{"compound": "In₅Ga₃Se₈", "space_group": "P3m1", "system": "Si(In) (site 5 of 5), substitution level 1/15", "method": "rVV10", "ΔE_sub [eV]": 1.39}
{"compound": "monoclinic ZrO₂", "system": "In(Zr), substitution level 1/16", "method": "MACE-MPA-0 (machine-learned potential)", "ΔE_sub [eV]": 6.40}
{"compound": "Sr₄Zn(101) slab", "space_group": "I4/m", "system": "slab thickness = 3.7 Å", "method": "WC", "remark": "doubtful: it includes the strain energy of another functional's geometry", "surface energy σ [J m-2]": 0.73}
{"compound": "KSmPdO₃(100) slab", "space_group": "C2/m", "system": "slab thickness = 6.3 Å", "method": "HSE06", "calculated electronic band gap [eV]": 2.42}
{"compound": "Y₂RuCo", "system": "(110) surface slab, thickness of about 7 Å, with substitution of the outermost Co by Pt", "method": "PBEsol", "calculated electronic band gap [eV]": 0.00}
{"compound": "Ca3SiO", "space_group": "Imma", "system": "S substituting for Si, 1 in 6", "method": "r²SCAN", "ΔE_sub [eV]": -0.53}
{"compound": "AuCu₄Si", "space_group": "C2/m", "system": "neutral Si(Au), relative to the pure elements, supercell of 24 atoms", "method": "r²SCAN", "E_f [eV]": 0.14}
{"compound": "In₅Ga₂AlN₈", "space_group": "P3m1", "method": "r²SCAN", "unit-cell edge length a [angstrom]": 3.394, "length of lattice vector c [angstrom]": 22.23}
{"compound": "Mg2GeSe4", "space_group": "I-42m", "method": "PET-OMat-S (machine-learned potential)", "lowest optical-branch frequency at the BZ center (negative for an imaginary mode) [cm⁻¹]": 59.72}
{"compound": "HgAl2SnO6", "space_group": "R-3", "method": "SCAN+rVV10", "CBM effective mass [m0]": 0.32}
{"compound": "Sn8GeSi7", "space_group": "P-4", "system": "neutral Sn vacancy (site 4 of 4), 32-atom cell, from the pure elements", "method": "PBEsol", "E_f [eV]": 1.45}
{"compound": "Mg7In", "space_group": "C2/m", "system": "neutral In interstitial, 32-atom cell, Mg-rich", "method": "HSE06", "remark": "doubtful: it includes the strain energy of another functional's geometry", "E_f [eV]": 1.76}